DFT results

According to DFT (LDA), V(Ga)^{0} (site 3 of 8) in triclinic ordered GaTe0.125Se0.625S0.25 (P1) (vs. pure elements, 32 atoms/cell) (remark: doubtful: it includes the strain energy of another functional's geometry) has a formation energy of 2.31 eV.